Mn substitutionals on Ti sites at the (113) TB in C54 TiSi2, 2.79 solute atoms per nm², with a the shortest axis and c the longest; r2SCAN meta-GGA; minimum Mn-Si distance 2.30 Å; Bader charge of the Mn solute -0.01 e; change in grain boundary normal expansion with respect to the clean boundary -0.05 Å